First-principles data

We ran r2SCAN+rVV10 on RbNb2PSe10 (Pc) and found that its pressure derivative of the band gap is -52.3 meV/GPa, its computed derivative of the band gap with respect to ln V is 1.02 eV, its computed derivative of the smallest direct gap with respect to ln V is 0.88 eV and its bulk modulus B is 19.4 GPa. When orthorhombic TaGa2SbO8 (Cmmm, orthorhombic) is calculated with r2SCAN, the pressure derivative of the band gap is 19.1 meV/GPa, the computed derivative of the band gap with respect to ln V is -4.00 eV, the computed derivative of the smallest direct gap with respect to ln V is -5.40 eV and the bulk modulus B is 209 GPa. When triclinic C15H17N3O (P-1, triclinic) is calculated with r2SCAN+rVV10, the pressure derivative of the band gap is -50.3 meV/GPa, the computed derivative of the band gap with respect to ln V is 0.65 eV, the computed derivative of the smallest direct gap with respect to ln V is 0.36 eV and the bulk modulus B is 12.9 GPa. When monoclinic ZrSe3O9 (Cc, monoclinic) is calculated with r2SCAN, the pressure derivative of the band gap is 46.7 meV/GPa, the computed derivative of the band gap with respect to ln V is -1.74 eV, the computed derivative of the smallest direct gap with respect to ln V is -0.98 eV and the bulk modulus B is 37.2 GPa.